Computed values

Crystal & Symmetry & Case & Theory & Remark & Result \\
\hline
Nb2W2CN3 & Pm & Mo substituting for W (next to 2 C and 4 N), 1 in 6 & PBEsol & - & density of states within about 0.4 eV of the Fermi level 0.224 states/eV per atom \\
rhombohedral Al$_{2}$InGaO$_{6}$ & R3, rhombohedral & neutral In$_{Al}$ defect (site 1 of 2), 40-atom supercell, elemental reference states & PBEsol & - & defect formation energy 4.71 eV \\
monoclinic ordered Ga$_{0.75}$Al$_{0.25}$N & Cm, monoclinic & - & mBJ & - & hole mass (harmonic mean over directions) 0.735 m_e \\
Cd5HgS6 & P3m1 & neutral S vacancy (site 2 of 6), 36-atom cell, from the pure elements & r2SCAN+rVV10 & doubtful: it includes the strain energy of another functional's geometry & defect formation energy 2.96 eV \\